Simulation summary

HSE06-D3(BJ)//r2SCAN+rVV10 with a CCSD(T) cluster correction predicts that the etch step (*Ge)2GeH2 + H(g) → (*Ge)GeH3 + *Ge• (H• breaking the Ge-Ge back bond; once the site has reacted with 1 H2) on H-terminated Si0.5Ge0.5(100)-(2×1) surface with one H per dimer atom (1.22 nm² surface cell) (remark: not checked against measurements; one random arrangement of the alloy) has an energy change from the separated reactants to the product of -1.02 eV.
r2SCAN+rVV10 predicts that the reaction C6H11O* + H2 → C6H12O + H* at a full inhibitor layer of 3-hexyne (bound by hexyne + H* → C6H11*; 2.8 per nm²) on Cu2O(100) with bridging OH at an areal density of 5.6/nm², standing in for copper's native oxide (1.43 nm² supercell) (remark: this method missed its lab check on layers' densities and losses; the gaseous product is hardly bound there) has a reaction energy from the separated reactants to the adsorbed products of 0.80 eV.
optB88-vdW//rev-vdW-DF2 gives the reaction SiF* → F* + Si* on Si/Ti-terminated C54-TiSi2(131) (axes a < b < c) (remark: not checked against measurements) a reaction energy with each species adsorbed separately of -0.91 eV.
RPBE//rev-vdW-DF2 gives scission of surface-bound Mo(PF2)2(PF3)2 into surface-bound Mo(PF2)2(PF3) and PF3 on Mo(110) (remark: this method puts whole depositions too far uphill; a ligand is bound by another atom than usual) a reaction energy with each species adsorbed separately of -0.32 eV.
r2SCAN+rVV10//rev-vdW-DF2 gives the reaction CH3C(CH3)CHC(CH3)CH3* → Hdmpd* + H* on Ru(10-11) (Hdmpd: 2,4-dimethyl-1,3-pentadiene) (remark: not checked against measurements) a reaction energy with each species adsorbed separately of -0.78 eV.
optB88-vdW//rev-vdW-DF2 predicts that the dissociation of adsorbed SiHCl2 into adsorbed SiHCl and Cl on Mo/Si-terminated tetragonal MoSi2(110) (remark: not checked against measurements) has a reaction energy with each species adsorbed separately of -0.24 eV.
optB88-vdW//rev-vdW-DF2 gives N–O bond cleavage in adsorbed NO, leaving N* and O*, on IrAl(110) with mixed Al/Ir termination (remark: not checked against measurements) a reaction energy with each species adsorbed separately of -1.93 eV.
rev-vdW-DF2 gives the reaction Rh(acac)(CO)2* → Rh(CH3C(O)CHC(CH2)O)(CO)2* + H* on Si-terminated MnP-type RhSi(011) (axes b < a < c) (acac: acetylacetonate) (remark: this method puts whole depositions too far uphill) a reaction energy with each species adsorbed separately of -0.12 eV.
rev-vdW-DF2//r2SCAN+rVV10 gives the reaction HfCp(NMe2)3 → C11H22HfN3* + H* (by C-H scission; HfCp(NMe2)3 = (cyclopentadienyl)tris(dimethylamido)hafnium) at a full inhibitor layer of benzotriazole (bound by benzotriazole → C6H4N3* + ½ H2; 4.7 per nm²), less one molecule per cell, on pristine Cu(111) (1.48 nm² supercell) (remark: not checked against measurements; a product has no bond to the surface, and might desorb; the inhibitors move aside, over an unknown barrier) a reaction energy from the separated reactants to the adsorbed products of -0.01 eV.
r2SCAN+rVV10//rev-vdW-DF2 predicts that CHC* → C2* + H* on Al/Ni-terminated NiAl(110) (remark: not checked against measurements) has a reaction energy with each species adsorbed separately of 0.23 eV.
RPBE//rev-vdW-DF2 gives the dissociation of adsorbed HfHN into adsorbed HfN and H on Hf/N-terminated HfN(100) (remark: this method puts whole depositions too far uphill; the program warned about an electronic state) a reaction energy with each species adsorbed separately of 0.40 eV.
rev-vdW-DF2 predicts that (CH3)3CN(ads) → CH3C(CH2)(CH3)N(ads) + H(ads) on Si-terminated Mo3Si(110) (remark: not checked against measurements) has a reaction energy with each species adsorbed separately of 0.27 eV.